First-principles data

compound, system, theory, remark, result
"freestanding (011)-oriented ZrO2 thin film 8 cation layers thick, cut from the ferroelectric orthorhombic Pca2_1 phase", "polar c axis, coverage of 1 HF per 38 Å² on each face", one-shot HSE06 on r2SCAN+rVV10 orbitals and geometries, not checked against measurements; it may have no barrier to the lower form; sensitive to the arrangement of H; only metastable; the k-mesh can miss a band edge, IP of the P+ surface 7.31 eV; VBM depth below the vacuum level of the negative polar face 9.11 eV; Eea (positively polarised face) 2.70 eV; EA of the negatively polarized surface 4.50 eV; calculated electronic band gap (counting any surface states) 4.60 eV
"m-HfO2 (011) slab in vacuum (P21/c, 8 cation layers)", each surface carrying 1 added H2O per 37 Å², r2SCAN+rVV10, not checked against measurements; sensitive to the arrangement of H; the k-mesh can miss a band edge, E_vac − E_VBM averaged over both surfaces 6.22 eV; EA (average of both surfaces) 1.54 eV; calculated electronic band gap (counting any surface states) 4.69 eV
"m-Hf0.5Zr0.5O2 (011) slab in vacuum (P21/c, 8 cation layers)", "interleaved Hf and Zr planes, top and bottom surfaces each with 2 H2O adsorbed per 38 Å² cell", r2SCAN+rVV10, the same calculation in HSE06 missed its lab check; sensitive to the arrangement of H; the k-mesh can miss a band edge, depth of the bulk valence band maximum below the higher of the two surface vacuum levels 6.83 eV; ionization energy (IE) from the bulk VBM to the lower of the two faces' vacuum levels 6.71 eV